a single Cu adatom on two layers of pseudomorphic Cu on Mo(110)
functional: r2SCAN+rVV10
remark: the added element's arrangement is assumed
shortest adatom–Cu bond length at the saddle point of the hop with the lowest activation energy: 2.31 Å
adatom height at the transition state of the easiest hop, relative to the clean surface's outermost atom: -0.15 Å
Bader charge at the saddle point of the lowest-barrier hop: -0.10 e
absolute Hirshfeld spin moment of the adatom at the saddle point of the easiest hop: 0.00 Bohr magnetons

single Co adatom on Cu(100) with 0.25 ML Zn substituted into the top layer
functional: r2SCAN+rVV10
remark: the added element's arrangement is assumed
closest Cu separation at the energetically most favourable adsorption site: 2.39 Å
adatom z coordinate at its ground-state site, with the clean surface's topmost atom at z = 0: 1.56 Å
Bader charge at the preferred adsorption site: 0.10 e
size of the adatom's Hirshfeld spin moment at its lowest-energy binding site: 2.12 Bohr magnetons